Calculations on Na2VMoO4 [C2/m] with DFT (PBEsol) (remark: doubtful) yield a cell volume per atom of 10.1 Å3/atom.